DFT results

monoclinic ZrO2 (space group P21/c), C on O's site next to Ti on Zr's site, charge +1, spin 1/2, on the O site with 3 Zr at a mean 2.09 Å, about C1 symmetry, nucleus: Zr with 6 O at 2.04 to 2.28 Å and 1 C at 2.69 Å, 2.69 Å from the atom with the most spin by DD-PBE0 on HSE06 geometries (remark: not checked against measurements; this charge is never the stable one) → ⁹¹Zr quadrupole coupling constant CQ -51.9 MHz